MoNbSe₄ (Pmma, orthorhombic) | r2SCAN+D3(BJ) | V/N: 21.2 Å3/atom